{"formula": "ordered In₀.₂₅Al₀.₇₅N", "sg": "#156", "case": "uniaxially strained by -3.6% along [0001]", "xc": "HSE06@PBE", "calculated energy band gap [eV]": 2.9}
{"formula": "BaSrZr₂O₆", "sg": "#25", "case": "uniaxially strained by -0.5% along [010]", "xc": "rigid-ion Morse (force field)", "remark": "doubtful", "E_strained − E_unstrained [meV/atom]": 0.421, "longitudinal stress in uniaxial tension (+) or compression (−) [GPa]": -1.867}
{"formula": "Si₂CGe", "sg": "#156", "xc": "DFT (PBEsol)", "atomic volume [Å^3/atom]": 15}
{"formula": "FePd2PtNi4", "sg": "P4mm", "case": "on the lattice of FeCo2PtNi4", "xc": "r2SCAN meta-GGA", "density of states within about 0.2 eV of the Fermi energy [states/eV per atom]": 0.917, "spin polarisation near the Fermi level [%]": -65.69, "largest atomic spin magnetic moment [Bohr magnetons]": 3.167}
{"formula": "bismuth trifluoride", "sg": "#225", "case": "starting from the Fm-3m structure", "xc": "r²SCAN+D3(BJ)", "remark": "doubtful: it includes the strain energy of another functional's geometry", "ΔE relative to Pnma [meV/atom]": 207.5}
{"formula": "Ga₃TeSeS", "case": "two-dimensional (2D) nanosheet", "xc": "GLLB-SC", "calculated energy band gap [eV]": 2.8}
{"formula": "gallium arsenide", "sg": "#194", "xc": "r2SCAN meta-GGA", "density of states within about 0.2 eV of the Fermi energy [states/eV per atom]": 0.397, "Fermi-surface average of v_F [10⁵ m/s]": 7.638, "energy relative to zinc blende [meV/atom]": 438.2}
{"formula": "SrAl2TiO6", "sg": "R32", "xc": "DFT (PBEsol)", "atomic volume [Å^3/atom]": 10}
{"formula": "TaSiC2", "sg": "P3m1", "xc": "PET-OMat-S (machine-learned potential)", "formation energy from the elements [eV per atom]": 0.1}
{"formula": "Al₃B₅As₈", "sg": "#6", "case": "at 3 GPa", "xc": "PBE+D3(BJ)", "maximum first-shell bond length around arsenic [Å]": 2.161, "dilatation ΔV/V [%]": -3.590}
{"formula": "Ru5Ir", "sg": "P-6m2", "xc": "SevenNet-0 (machine-learned potential)", "formation energy from the elements [eV per atom]": 0.0}
{"formula": "Pb₂HfTiO₆", "sg": "#25", "xc": "HSE06 hybrid DFT", "calculated smallest valence-to-conduction band gap at the same k-point [eV]": 3.630}